{"formula": "an uncharged 180° domain wall in an NbOI2-type monolayer of NbOBr2", "case": "at +4% strain along the metal-oxygen chain axis with the other axis held, started between two pairs of chains, two walls per 4 cells", "xc": "LDA", "remark": "not checked against measurements; the wall may be at a saddle, and functionals differ widely", "wall energy (negative if stripes are preferred) [meV/Å]": 0.87, "wall width (from the steepest gradient between rows) [Å]": 3.9, "peak polar displacement between the walls as a share of the uniform layer's": 1}
{"formula": "uncharged 180° domain wall in an NbOI2-type monolayer of NbOI2", "case": "at +2% strain along the metal-oxygen chain axis with the other axis held, started within a pair of chains, two walls per 2 cells", "xc": "LDA", "remark": "not checked against measurements; the wall may be at a saddle, and functionals differ widely", "wall energy (negative if stripes are preferred) [meV/Å]": 0.43, "peak polar displacement between the walls as a share of the uniform layer's": 0.97}